Computed values

According to GFN1-xTB (tight binding), CuPt-ordered In0.5Ga0.5P (under 0.5 GPa pressure) has a lowest optical phonon at the zone centre (negative if imaginary) of 52.79 cm⁻¹. At the LDA level, HfZr (P-6m2) (-3% biaxial strain in the (0001) plane) shows a density of states within about 0.2 eV of the Fermi level of 0.980 states/eV per atom.